DFT results

[r²SCAN+rVV10] polar orthorhombic (Pca21) Hf0.5Zr0.5O2 with Mg on 6.25% of the cation sites and compensating vacancies on 3.12% of the O sites, stress-free, one quasi-random Hf15Zr15Mg2O62 cell, uniform polarization reversal with the polar and spacer layers swapping roles: volume per cation site (at the transition state) = 33.45 Å³, computed band gap (at the transition state) = 4.3 eV
[r²SCAN+rVV10] wurtzite GaN co-doped with Zn (12.5% of cation sites) and Hf (12.5% of cation sites), no applied stress, one SQS realization with cell contents Ga36Zn6Hf6N48: volume per cation site = 23.66 Å³, c/a ratio = 1.604, mean internal parameter u = 0.3812
[r²SCAN+rVV10] layered hexagonal phase of AlN with an indium cation fraction of 16.7%, constrained to stay flat, lattice-matched in plane to wurtzite (0001), biaxially strained by +1%, one SQS supercell (Al40In8N48): volume per cation site = 20.37 Å³, c/a ratio = 1.431, mean in-plane stress (positive if tensile) = -23.5 GPa
[r²SCAN+rVV10] Pca2₁ ZrO2 with 6.25% Sc on cation sites, compensated by vacancies on 1.56% of O sites, (001) film, biaxial strain ε = +1%, one Zr30Sc2O63 quasirandom cell, lowest-lying unconstrained +P to −P path found, 32 f.u.: volume per cation site (at the transition state) = 34.56 Å³, computed band gap (at the transition state) = 4.1 eV
[r²SCAN+rVV10] wurtzite AlN with 8.33% In on the cation sublattice, (0001) film, εxx = εyy = +1%, single SQS cell (Al44In4N48): volume per cation site = 21.78 Å³, c/a ratio = 1.580, mean internal parameter u = 0.3840, mean in-plane stress (positive if tensile) = 4.4 GPa
[r²SCAN+rVV10] (Sc, F)-codoped Pbcn HfO2 with 3.12% of the cations replaced by Sc and 1.56% of the anions by F, no applied stress, one SQS realization with cell contents Hf31ScO63F: volume per cation site = 36.44 Å³
[r²SCAN+rVV10] P42/nmc ZrO2 containing 3.12 cation% Ca, compensating O vacancies on 1.56% and further uncompensated O vacancies on 3.12% of the O sites, no applied stress, one SQS realization with cell contents Zr31CaO61: volume per cation site = 33.51 Å³
[r²SCAN+rVV10] wurtzite polymorph of AlN with 4.17 vacancies per 100 cation sites charge-balanced by 4.17 vacancies per 100 N sites, fully relaxed Al46N46 supercell: volume per cation site = 21.03 Å³, c/a ratio = 1.594, mean internal parameter u = 0.3966
[r²SCAN+rVV10] Pca2₁ ZrO2 with 6.25% Gd on cation sites, compensated by vacancies on 1.56% of O sites, coherent with the (001) plane of the polar phase at -1% biaxial strain, in its own most stable orientation, one SQS supercell (Zr30Gd2O63): volume per cation site = 33.94 Å³, mean in-plane stress (positive if tensile) = -4.5 GPa
[r²SCAN+rVV10] layered hexagonal phase of GaN with a lanthanum cation fraction of 25%, constrained to stay flat, no applied stress, one SQS realization with cell contents Ga36La12N48: volume per cation site = 27.31 Å³, c/a ratio = 1.447
[r²SCAN+rVV10] wurtzite Al0.83Sc0.17N with 16.7% Lu on the cation sublattice, σ = 0, Al32Sc8Lu8N48 SQS (one configuration), homogeneous P reversal, wurtzite → h-BN-like → inverted wurtzite: volume per cation site (at the transition state) = 22.58 Å³, c/a ratio (at the transition state) = 1.264, computed band gap (at the transition state) = 2.0 eV
[r²SCAN+rVV10] wurtzite AlN co-doped with Mg (8.33% of cation sites) and Si (8.33% of cation sites), (0001) film, εxx = εyy = +2%, single SQS cell (Al40Mg4Si4N48): volume per cation site = 21.43 Å³, c/a ratio = 1.551, mean internal parameter u = 0.3874, mean in-plane stress (positive if tensile) = 8.5 GPa
[r²SCAN+rVV10] rock salt GaN with Mg on 4.17% of the cation sites and Ti on 4.17% of the cation sites, stress-free, one quasi-random Ga44Mg2Ti2N48 cell: volume per cation site = 18.75 Å³
[r²SCAN+rVV10] polar orthorhombic (Pca21) ZrO2 with Sr on 3.12% of the cation sites and compensating vacancies on 1.56% of the O sites, (111) film at +3% biaxial strain, one quasi-random Zr31SrO63 cell, uniform polarization reversal with oxygen crossing the cation planes, through Pbcm: volume per cation site (at the transition state) = 34.80 Å³, computed band gap (at the transition state) = 3.8 eV
[r²SCAN+rVV10] ZrO2 with the monoclinic P21/c structure, Y acceptors on 6.25% of the cation sublattice, O-site vacancies (1.56%) providing charge compensation, coherent with the (001) plane of the polar phase at +1% biaxial strain, in its own most stable orientation, one SQS supercell (Zr30Y2O63): volume per cation site = 35.60 Å³, mean in-plane stress (positive if tensile) = 2.7 GPa
[r²SCAN+rVV10] Pca2₁ Hf0.5Zr0.5O2 with 3.12% Be on cation sites, compensated by vacancies on 1.56% of O sites, (001) film, εxx = εyy = +2%, single SQS cell (Zr16Hf15BeO63): volume per cation site = 34.52 Å³, mean polar displacement of the anions from their fluorite sites = 0.214 Å, mean in-plane stress (positive if tensile) = 8.0 GPa